First-principles data

GGA-PBEsol predicts that SrIr2P2 in I4/mmm (+3% uniaxial strain along [110]) has a density of states within about 0.2 eV of the Fermi level of 0.408 states/eV per atom, an energy relative to the unstrained cell of 13.05 meV/atom and a uniaxial stress, positive in tension of 7.274 GPa.

LDA gives HfMnGaC in P-6m2 (no spin) a computed band gap of 0.00 eV.